{"formula": "Cd3Zn2Se2Te3", "sg": "Imm2", "xc": "r2SCAN", "formation energy [eV/atom]": -0.6}